Computed values

According to PET-OMat-S (machine-learned potential), titanium dioxide(B) (biaxially strained by -1.5% in the (001) plane) has an energy difference ΔE with respect to the unstrained lattice of 5.884 meV atom⁻¹ and a half-trace of the in-plane stress tensor (compression negative) of -5.150 GPa. According to PET-OMAD-S (machine-learned potential), Ti$_{6}$InPb (P$\bar{6}$m2) (biaxially strained by -3% in the (11$\bar{2}$0) plane) has an energy difference ΔE with respect to the unstrained lattice of 6.667 meV atom⁻¹ and a half-trace of the in-plane stress tensor (compression negative) of -2.841 GPa. According to DFT-PBEsol, HgZnTe2 (R3m) (+1% biaxial strain in the (0001) plane) has an energy difference ΔE with respect to the unstrained lattice of 1.486 meV atom⁻¹ and a half-trace of the in-plane stress tensor (compression negative) of 0.797 GPa. At the DFT-PBEsol level, ordered Hf$_{0.75}$Zr$_{0.25}$O$_{2}$ (Amm2) (under biaxial strain of +1.5% in the (010) plane, other dimensions fixed) (remark: doubtful) shows an energy difference ΔE with respect to the unstrained lattice of 5.698 meV atom⁻¹. At the DFT-PBE level, anti-Ruddlesden-Popper Ca$_{4}$Sb$_{2}$O (I4/mmm) (biaxially strained by -3% in the (001) plane) shows an energy difference ΔE with respect to the unstrained lattice of 17.61 meV atom⁻¹ and a half-trace of the in-plane stress tensor (compression negative) of -3.840 GPa. At the PET-OMAD-S (machine-learned potential) level, a sheet of ZrSn2PtSe8 (+2.25% biaxial strain in its plane) shows an energy difference ΔE with respect to the unstrained lattice of 8.334 meV atom⁻¹ and a mean in-plane stress (σ$_{xx}$ + σ$_{yy}$)/2 (negative in compression) of 1.398 N/m. According to PET-OMat-S (machine-learned potential), InGa5P3As3 (Cm) (-2.25% biaxial strain in the (001) plane, other dimensions held) has an energy difference ΔE with respect to the unstrained lattice of 11.77 meV atom⁻¹ and a half-trace of the in-plane stress tensor (compression negative) of -3.800 GPa. According to PET-MAD-S 1.6 (machine-learned potential), CdHgZnTe3 (P3m1) (-3.6% biaxial strain in the (0001) plane, other dimensions held) has an energy difference ΔE with respect to the unstrained lattice of 27.06 meV atom⁻¹ and a half-trace of the in-plane stress tensor (compression negative) of -3.944 GPa. At the MACE-MPA-0+D3(BJ) (machine-learned potential) level, LaYAl2O6 (R32) (-0.8% uniaxial strain along [0001]) shows an energy difference ΔE with respect to the unstrained lattice of 0.742 meV atom⁻¹ and a σ$_{uniaxial}$ (tensile > 0) of -2.839 GPa. At the MACE-MPA-0 (machine-learned potential) level, TaMo$_{2}$ (Fmmm) (biaxially strained by -0.75% in the (001) plane) shows an energy difference ΔE with respect to the unstrained lattice of 2.532 meV atom⁻¹ and a half-trace of the in-plane stress tensor (compression negative) of -3.315 GPa. At the MACE-MPA-0 (machine-learned potential) level, Si$_{3}$GeSn$_{2}$ (Imm2) (under biaxial strain of +2% in the (001) plane, other dimensions fixed) shows an energy difference ΔE with respect to the unstrained lattice of 7.507 meV atom⁻¹ and a half-trace of the in-plane stress tensor (compression negative) of 2.248 GPa. At the GFN1-xTB (tight binding) level, ordered Sn$_{0.2}$Si$_{0.3}$Ge$_{0.5}$ (Imm2) (biaxially strained by -1% in the (001) plane) shows an energy difference ΔE with respect to the unstrained lattice of 1.546 meV atom⁻¹ and a half-trace of the in-plane stress tensor (compression negative) of -1.006 GPa. At the DFT (LDA) level, Na2HgO2 (I4/mmm) (+2.4% biaxial strain in the (001) plane) shows an energy difference ΔE with respect to the unstrained lattice of 5.736 meV atom⁻¹ and a half-trace of the in-plane stress tensor (compression negative) of 2.541 GPa. According to MACE-MPA-0 (machine-learned potential), Pa$_{3}$Sb$_{4}$ (I$\bar{4}$3d) (+1% strain along the [110] axis, no transverse cell relaxation) has an energy difference ΔE with respect to the unstrained lattice of 1.098 meV atom⁻¹ and a σ$_{uniaxial}$ (tensile > 0) of 1.285 GPa. According to DFT (LDA), Zn$_{2}$PCl (P3m1) (biaxially strained by -3.6% in the (0001) plane) has an energy difference ΔE with respect to the unstrained lattice of 29.95 meV atom⁻¹ and a half-trace of the in-plane stress tensor (compression negative) of -6.548 GPa. At the DFT-PBE level, ordered Ba$_{0.5}$Sr$_{0.5}$TiO$_{3}$ (Fm$\bar{3}$m) (-0.5% strain applied along the [110] axis) shows an energy difference ΔE with respect to the unstrained lattice of 0.287 meV atom⁻¹ and a σ$_{uniaxial}$ (tensile > 0) of -1.359 GPa.